DFT results

ωB97M-V//ωB97X-D3(BJ) gives gaseous GaFCl2 (name: dichlorofluorogallium) a Ga 4s character of the added electron's orbital in the geometry-optimised anion of 39 %, a Cl 3p character of the added electron's orbital in the geometry-optimised anion of 25 %, a Ga 4p character of the added electron's orbital in the geometry-optimised anion of 21 %, a F 2p character of the added electron's orbital in the geometry-optimised anion of 6 %, a fraction of the relaxed anion's excess-electron orbital outside the occupied free-atom shells of 8 % and an rms radius of the anion orbital holding the extra electron after geometry relaxation of 2.0 Å.